First-principles data

formula	system	theory	Si-Si bond distance (bond to the leaving group) [Å]	magnitude of the imaginary frequency ν‡ [cm^-1]
second transition state in the aqueous oxidation of the Si-Si bond of SiF-Si across the dimer of a nine-atom cage cut from Si(100) and capped with H (a cluster model of silicon) by HO2⁻	3 further explicit waters, etchant at 1 mol/L, multistep oxidation; at this point: Si-O forms, Si-Si breaks, O-O breaks and H transfer	B3LYP-D4/C-PCM	2.594	355